Simulation summary

formula; symmetry; system; functional; remark; result; lab value
ZrSe2O6; P-3m1, trigonal; (0001)-plane biaxial strain: +3%; rev-vdW-DF2; -; electron effective mass 0.80 m_e; -
TaMnPd2; I4/mmm, tetragonal; -; WC; not the ground state; net spin moment 0.7 μB per atom; -
8H-SiC; P63mc; -1.6% biaxial strain in the (11-20) plane; r²SCAN; -; electron effective mass 0.37 m_e; unstrained SiC (α, P63mc): electron mass = 0.6 m_e (averaged effective mass)
CuNi; Pmma, orthorhombic; keeping the CuPt lattice; GGA-PBEsol; -; bulk modulus 57 GPa; -
Mg4CuPdGe2; P-6m2, hexagonal; -; r²SCAN; -; "D_calc 4.844 g/cm^3; mean NN distance 2.685 Å; a-axis lattice constant 4.333 Å; unit cell dimension c 8.695 Å; mean Cu-site bond distance (CN = 11) 2.793 Å"; -
Rb2CdTiO4; I-4, tetragonal; -; PBEsol+DMFT; -; "max. long-lived d moment (PM state) 0.048 μB; largest instantaneous d-shell magnetic moment 1.224 μB"; -
TaIrCo4; F-43m, cubic; -; mBEEF; -; "N(E) within ~0.2 eV of EF 0.971 states/eV per atom; spin polarization near the Fermi level -44.80 %; maximum spin magnetic moment on a single atom 1.775 μB"; -
FeRh2S4; P-1, triclinic; -; DFT-LDA; -; "N(E) within ~0.4 eV of EF 0.598 states/eV per atom; maximum spin magnetic moment on a single atom 0.877 μB"; -
Mo2Al3; I4/mmm, tetragonal; pressurized to 1.5 GPa; r²SCAN; -; N(E) within ~0.2 eV of EF 0.472 states/eV per atom; -
MoRu5; Cmmm, orthorhombic; pressurized to 6 GPa; vdW-DF-cx; -; atomic volume 14 Å3/atom; -
MnPd5As; P4/mmm, tetragonal; all spins aligned parallel; SCAN+rVV10; -; "N(E) within ~0.4 eV of EF 0.308 states/eV per atom; spin polarization near the Fermi level 27.20 %; maximum spin magnetic moment on a single atom 4.189 μB"; -
Ta2WS2Se4; P3m1; -; vdW-DF2; -; N(E) within ~0.2 eV of EF 0.608 states/eV per atom; -
V2NiB2; Pnnm, orthorhombic; -; GGA-PBE; -; net spin moment 0.0 μB per atom; -
TiNbSi4; F222, orthorhombic; uniaxial [010] strain of -2.4%; r²SCAN; -; "N(E) within ~0.2 eV of EF 0.242 states/eV per atom; energy difference ΔE with respect to the unstrained lattice 8.911 meV atom⁻¹; stress along the uniaxial loading direction (positive for tension) -8.288 GPa"; -
NbWRuCo5; Pmm2, orthorhombic; -; TPSS; doubtful: the average over energy may be far from the value at the Fermi level itself, and can even change the other way; N(E) within ~0.2 eV of EF 0.822 states/eV per atom; -
Mg2Zn2S3Te; R3m, rhombohedral; -; HSE; -; calculated lowest direct band-gap energy E_dir 1.258 eV; -